Q: What does GGA-PBEsol give for erbium-doped wurtzite GaN (33.3% of cation sites) (stress-free, one quasi-random Ga32Er16N48 cell) (remark: the same calculation in r2SCAN+rVV10 missed its lab check)?
A: The high-frequency dielectric constant perpendicular to the c axis is 6.48 and the ε_∞ parallel to c is 6.61.

Task: estimate the DD-r²SCAN result for Re_Si in β-Si3N4 (net spin 0 μB at charge -1 and 1 μB at charge -2, in a metastable form at charge -1) (remark: one charge is never the lowest (negative U)).
Answer: charge-state transition level (−/2−) referenced to the VBM 3.03 eV and charge-state transition level (−/2−) under the CBM 3.92 eV

Q: What does r²SCAN+rVV10 give for monolayer MoS2 with 2.9 O per nm² adsorbed (1.40 nm² cell) (remark: from a provisional projection; this coverage is unstable against its neighbours, or a lower structure was missed)?
A: The average ICOHP of the O-S bonds for added O coordinated to 1 S is -12.58 eV and the mean ICOBI per O–S bond, added O with 1 S neighbors is 1.12.

Q: What does vdW-DF2 give for HCOOH on p(2×1)-O/Mo(110), 0.5 ML O in threefold hollows (coverage 0.89 per nm², intact) (remark: not checked against measurements; at best metastable, as a reacted form is lower in r2SCAN+rVV10)?
A: The adsorption energy E_ads (negative = exothermic) is -0.83 eV.

Q: What does ωB97M(2)//PBE0-D3(BJ) give for the gas-phase reaction In(MeCp) → In + MeCp (remark: not checked against measurements; spin-orbit coupling is treated only roughly)?
A: The DH_298 (bond dissociation enthalpy) is 309.6 kJ/mol.

Task: estimate the r²SCAN+rVV10 result for one triplet O2 molecule in amorphous hydrogenated carbon (a-C:H) containing 36 at.% hydrogen (C96H54 model) (at one cell's lowest site, centred 2.33 Å from the nearest atom of the undisturbed glass, closest contact O to H 2.41 Å, at rest) (remark: the glass is a bond-switching model; the search can miss sites where the gas takes an electron or reacts).
Answer: Bader charge q_mol of the molecule -0.11 e, molecular spin population as a fraction of that of the isolated molecule 0.95, bond length of the molecule 1.233 Å, largest single-atom displacement of the glass network 0.12 Å and strain energy E_strain of the host glass 0.01 eV

Q: What does r²SCAN give for a Zn atom (bonded to 4 O; 2.82 Å from the defect) at interstitial H (charge -1; as H on metal; nearest metals In at 2.0 Å, In at 2.0 Å, Zn at 2.4 Å, Zn at 2.8 Å and In at 3.6 Å) in amorphous In-Ga-Zn oxide (In:Ga:Zn = 5:1:3) (remark: not checked against measurements; a learned potential made the glass; usually not the lowest form at this charge; without the cell's charged background, about 0.2 eV higher per unit of positive charge; with the core hole its sign may differ)?
A: The initial-state Zn 1s core-level binding energy shift relative to the Zn average in the defect-free film is -0.13 eV and the change in the atom's initial-state Zn 1s binding energy on introducing the defect is 0.12 eV.

Q: What does RPBE//rev-vdW-DF2 give for the Langmuir–Hinshelwood reaction between Al(N(CH3)2)3* and ScCl3* yielding Al(N(CH3)2)3Cl* and ScCl2* on the Al/Sc-terminated Al3Sc(111) slab (remark: this method puts whole depositions too far uphill)?
A: The ΔE_rxn (species adsorbed separately) is 0.97 eV.

Q: What does r²SCAN give for an O atom (bonded to 4 In; 3.28 Å from the defect) at interstitial H (charge +1; as a hydroxyl; nearest metals Zn at 2.5 Å, Ga at 2.5 Å, In at 2.6 Å, Ga at 2.7 Å and In at 2.8 Å) in amorphous indium gallium zinc oxide with an atomic ratio of In:Ga:Zn = 2:1:1 (remark: such values missed their lab check; a learned potential made the glass)?
A: The oxygen-17 quadrupolar coupling C_Q is -3.05 MHz and the electric-field-gradient (EFG) asymmetry η is 0.27.

Q: What does ωB97X-D3(BJ) give for the protolytic elimination of HBr from TiBr4 + H2O2 to form Ti(OOH)Br3 in the gas phase?
A: The Ti–Br bond distance (reacting bond, first reactant) is 2.30 Å, the MBO(Ti–Br) for the reacting bond in the first reactant is 1.24, the Ti Hirshfeld charge (first reactant) is 0.30 e, the second reactant's reacting H–O bond length is 0.97 Å and the Mayer bond order of the reacting H-O bond in the second reactant is 0.98.

Q: What does rev-vdW-DF2//r²SCAN+rVV10 give for the reaction [C4H11O3Si]* + Mo(CO)6 → [C4H11O3Si]Mo(CO)5* + CO at a full inhibitor layer of butyltrihydroxysilane (bound by Si(nBu)(OH)3 → SiC4H11O3* + ½ H2; 5.4 per nm²), less one molecule per cell, on bare W(110) slab (1.48 nm² cell) (remark: not checked against measurements; the reference layer relaxed to a lower form; the separated products may be too high)?
A: The overall energy change of reaction from isolated reactants to isolated products is 1.64 eV.

Q: What does ωB97X-D3(BJ) give for the saddle point for the gas-phase MoO2I2 + Al(CH3)3 → MoO2(CH3)I + Al(CH3)2I ligand-exchange reaction (singlet path)?
A: The Mo-I distance (breaking bond) is 2.56 Å, the Mayer bond index of the breaking Mo···I bond is 1.22, the Al-C distance (breaking bond) is 2.01 Å, the Mayer bond index of the breaking Al···C bond is 0.87, the distance between the Mo and C atoms of the bond being made is 3.08 Å and the Mayer bond order of the incipient Mo···C bond is 0.20.

Task: estimate the HSE result for C_Ga in monoclinic Ga2O3 (on the 4i site with 4 O neighbours at a mean 1.85 Å).
Answer: d_min(C–O), q = +1 1.27 Å and C displacement from the ideal lattice site, charge state +1 0.55 Å

Task: estimate the r²SCAN result for an O atom (bonded to 3 In and 1 Zn at 2.09 to 2.40 Å) in amorphous indium gallium zinc oxide with an atomic ratio of In:Ga:Zn = 4:1:1 (defect-free, quenched sample 2) (remark: such values missed their lab check; a learned potential made the glass).
Answer: oxygen-17 quadrupolar coupling C_Q 3.18 MHz and electric-field-gradient (EFG) asymmetry η 0.49

Task: estimate the scalar-relativistic MP2 result for a free pair of neutral niobium and palladium atoms (lowest electronic state found, head-on collision, by centre-of-mass energy) (remark: not checked against measurements).
Answer: r_min at 1 eV 1.720 Å, r_min at 3 eV 1.665 Å, r_min at 10 eV 1.541 Å, r_min at 30 eV 1.364 Å, r_min at 300 eV 0.912 Å and r_min at 3000 eV 0.4844 Å

Task: estimate the ωB97M-V//r²SCAN+rVV10 result for the reaction O-H* + MoOCl4 → O-MoOCl3* + HCl on amorphous TiO2 with 4.1 OH/nm² (1.46 nm² cell) (remark: r2SCAN+rVV10 missed its lab check on barriers; a lower path may exist; one patch of a glass that a learned potential made).
Answer: surface reaction barrier starting from the adsorbed state 0.77 eV and apparent barrier (transition state vs. separated reactants) -0.51 eV

Task: estimate the RPBE ΔSCF on r²SCAN+rVV10 geometries result for an O atom (in H2O2; bonded to H and O, and to Ru of the surface) of reacted O3 (split into H2O2 (with H2 from the slab, on Ru) and O (on Ru)) on H-covered Ru(0001) (θ = 1 ML, fcc sites) (coverage 0.99 per nm²) (remark: other products may be lower).
Answer: O 1s XPS peak position on a Fermi-referenced binding-energy scale calibrated with one measured line 532.84 eV

Task: estimate the r²SCAN + defect scattering theory result for Mo_Rh in Rh (space group Fm-3m, No. 225).
Answer: dilute-limit defect resistivity per at.% 2.01 μΩ cm per at.%

Q: What does scalar-relativistic Hartree-Fock give for a free pair of neutral silicon and tellurium atoms (lowest electronic state found, relative to the separate atoms) (remark: not checked against measurements)?
A: The potential energy of interaction with the atoms 1.2 Å apart is 58.48 eV, the potential energy of interaction with the atoms 1.3 Å apart is 39.88 eV, the potential energy of interaction with the atoms 1.4 Å apart is 26.57 eV, the potential energy of interaction with the atoms 1.5 Å apart is 16.96 eV, the potential energy of interaction with the atoms 1.6 Å apart is 10.10 eV and the potential energy of interaction with the atoms 1.8 Å apart is 2.063 eV.

Task: estimate the r²SCAN result for regular Al-O bond near the a-Al2O3/a-InGaZn4O7 interface (2.9 Å into the amorphous Al2O3 from interface 1, total charge 0, reaction: Al-O + H2O → Al-OH + H-O) (remark: one path at one site in one model; the bonds that change differ from those named; not checked against measurements).
Answer: reaction energy ΔE_r (E_FS − E_IS) 0.43 eV

Task: estimate the HSE06 on r²SCAN geometries result for an In atom (bonded to 5 O at 2.08 to 2.29 Å) in amorphous indium gallium oxide with an atomic In:Ga ratio of 2:1 (defect-free, quenched sample 1) (remark: such values missed their lab check, which had only other elements; a learned potential made the glass).
Answer: QCC C_Q for In-115 -207 MHz

Q: What does RPA+rSE@PBEsol//r²SCAN+rVV10 give for pyridine adsorbed on aminated monoclinic HfO2(001), with 3.8 bridging NH2 and 3.8 bridging OH per nm² (coverage 0.95 per nm², intact) (remark: not checked against measurements; the surface is metastable, as it has a lower form)?
A: The adsorption energy E_ads (negative = exothermic) is -0.90 eV.

Task: estimate the r²SCAN+rVV10 result for polar orthorhombic (space group No. 29) HfO2 co-substituted with Al (6.25% of cation sites) and Sc (6.25% of cation sites) plus compensating O-site vacancies (3.12% of O sites) (stress-free, one quasi-random Hf28Al2Sc2O62 cell, single domain, axis 1 the long one and 3 along the polarization as counted from fluorite) (remark: not checked against measurements; uncertain, as one strain is very soft).
Answer: piezoelectric strain coefficient d31 10.2 pm/V, piezoelectric strain coefficient d32 -10.8 pm/V, piezoelectric strain coefficient d15 -2.8 pm/V and piezoelectric strain coefficient d24 44.0 pm/V

Task: estimate the r²SCAN on r²SCAN+rVV10 geometries result for intact adsorbed GeCl2 on surface-hydroxylated (0001) α-Al2O3 (areal density of bridging OH = 15.3 nm⁻²) (coverage 0.73 per nm²).
Answer: change in the vacuum energy level from the adsorbate-free to the adsorbate-covered surface 1.15 eV